Formula; Case; Method; Remark; Energy of adsorption of the unreacted species (exothermic taken as negative) [eV]; ΔE_rxn (separated reactants → separated products) [eV]; pre-desorption reaction energy E_rxn (vs. separated reactants) [eV]; Energy cost of releasing the product molecule from the surface into the gas phase [eV]
OH-terminated α-cristobalite SiO2(101) with 4.9 OH nm⁻² as single silanols; "reaction O-SiH2(OH)* + H2O → O-SiH(OH)2* + H2 (co-reactant's ligand exchange; following O-H* + SiH2(NEt2)2 → O-SiH2(NEt2)* + HNEt2 and then O-SiH2(NEt2)* + H2O → O-SiH2(OH)* + HNEt2; the grafted Si is bonded to one O of the surface), simulation cell of area 1.63 nm²"; rev-vdW-DF2//r2SCAN+rVV10; not checked against measurements; -0.72; -1.18; -1.23; 0.05